{"formula": "LiCaMgSiN3", "sg": "C2/m", "case": "(11-2) surface, ending in Li over MgSiN", "xc": "DFT (r2SCAN)", "surface formation energy [J m-2]": 1.2}
{"formula": "half-Heusler SnAuY", "case": "(110)-oriented surface, SnAuY-terminated, with SnAuY beneath", "xc": "DFT (r2SCAN)", "surface formation energy [J m-2]": 1.4}
{"formula": "Mo2Ba5N7", "sg": "P-1, No. 2", "case": "(010)-oriented surface, Ba-terminated, with N beneath", "xc": "DFT (r2SCAN)", "remark": "The ionisation energy lies outside the usual range, so it may be wrong", "surface formation energy [J m-2]": 0.7}
{"formula": "A15 trichromium silicide", "case": "(110)-oriented surface, terminated by half a layer of Cr, with Cr and Si beneath", "xc": "DFT (r2SCAN)", "surface formation energy [J m-2]": 2.7}
{"formula": "full-Heusler InZrNi2", "case": "(100)-oriented surface, terminated by half a layer of Ni, with ZrIn beneath", "xc": "DFT (r2SCAN)", "surface formation energy [J m-2]": 2.1}
{"formula": "ZnRb2H4", "sg": "Pnma, No. 62", "case": "(100)-oriented surface, Rb-terminated, with H beneath", "xc": "DFT (r2SCAN)", "surface formation energy [J m-2]": 0.3}
{"formula": "LaZnSn", "sg": "P63/mmc", "case": "(10-14) surface, ending in Zn over Sn, Sn, Zn and 4 La", "xc": "DFT (r2SCAN)", "surface formation energy [J m-2]": 0.9}
{"formula": "CuPSe", "sg": "Pnma, No. 62", "case": "(100)-oriented surface, Se-terminated, with Cu beneath", "xc": "DFT (r2SCAN)", "surface formation energy [J m-2]": 0.4}
{"formula": "calcium orthoborate", "sg": "R-3c, No. 167", "case": "(0001)-oriented surface, BO3-terminated, with 3 Ca beneath", "xc": "DFT (r2SCAN)", "surface formation energy [J m-2]": 0.7}
{"formula": "Yb-123 (Cu3YbBa2O7)", "case": "(011)-oriented surface, terminated by half a layer of O, with O and Cu beneath", "xc": "DFT (r2SCAN)", "surface formation energy [J m-2]": 1.1}
{"formula": "Ca2NiWO6", "sg": "P21/c", "case": "(010) surface, ending in O over O", "xc": "r2SCAN+U", "surface formation energy [J m-2]": 1.2}
{"formula": "B2 RhTi", "case": "(100)-oriented surface, terminated by half a layer of Ti, with Rh beneath", "xc": "DFT (r2SCAN)", "surface formation energy [J m-2]": 2.4}